DFT results

TiTe3 in P21/m | r2SCAN+D3(BJ) | volume 27.0 Å³ per atom
TiCu3 in P6_3/mmc | r²SCAN | formation energy -0.02 eV per atom
SrZrCu2 in P4/mmm | HSE06 | density of states within about 0.2 eV of the Fermi level 0.778 states/eV per atom | mean Fermi velocity 3.820 10⁵ m/s
Sc2AlN3 in Cmcm | HISS+SOC | volume 10.3 Å³ per atom
Mg3MoP4 in Pmn21 | GGA-PBEsol | shear modulus (Hill average) 10.49 GPa | Young's modulus (Hill average) 29.66 GPa | Poisson's ratio (Hill average) 0.414 | longitudinal speed of sound in a polycrystal 5.236 km/s | transverse speed of sound in a polycrystal 2.009 km/s
AlB2N3 in P-4m2 | HSE06 | volume 7.2 Å³ per atom
Zr2PdAl3 in R-3m, +3% uniaxial strain along [1-100] | r²SCAN (remark: without LO-TO splitting) | highest zone-center phonon 434 cm⁻¹
PdTeSe in P2_1/c, uniaxial [010] strain of +1.6%, laterally clamped | HSE06 | theoretical band gap 0.00 eV
RhPt2Zn in I-4m2 | MS2 | density of states within about 0.2 eV of the Fermi level 1.214 states/eV per atom | mean Fermi velocity 2.187 10⁵ m/s
Ba2AuIn3 in Cm, at 2 GPa | r2SCAN+SOC | density of states within about 0.2 eV of the Fermi level 0.671 states/eV per atom
Ga2Ge2O7 in C2/m | GGA-PBEsol | volume 11.4 Å³ per atom
La2Ag6AlGa3 in P-6m2 | PET-OMat-S (machine-learned potential) | shear modulus (Hill average) 26.62 GPa | Young's modulus (Hill average) 70.93 GPa | elastic constant C11 99.91 GPa | elastic constant C12 55.86 GPa | elastic constant C13 53.83 GPa | elastic constant C33 108.8 GPa
BaBiAsB2O7 in R3 | r²SCAN | hole mass (harmonic mean over directions) 2.213 m_e | highest zone-centre vibration of the computed cell 1109 cm⁻¹
HgO2 in Pa-3, 10 GPa | r²SCAN (remark: without LO-TO splitting) | highest zone-center phonon 859 cm⁻¹
AgCuF6 in P312 | LDA+U (remark: doubtful: a missing or small moment may come from starting with too little spin, or none) | largest spin moment on one atom 0.000 μB
HfSn3SSe7 in P3m1 | rVV10 | lowest optical phonon at the zone centre (negative if imaginary) 14.81 cm⁻¹